DFT results

amorphous SiO$_{2}$ surface carrying 4.1 × 10¹⁴ OH/cm², band of the Si-O stretch of OH bonded to Si (the higher in wavenumber of 2 such; 2 modes per cell) at the reacting site after the step O-H* + SiMe3(NC4H8) → O-SiMe2(NC4H8)* + CH4, lateral cell size 1.5 nm²; r2SCAN+rVV10 (remark: such values missed their lab check in r2SCAN+rVV10; one small patch, and a learned potential made the glass; the product may have lower forms); intensity-weighted mean harmonic frequency 1000 cm⁻¹; harmonic frequency of the deuterated isotopologue (D replacing H) 1009 cm⁻¹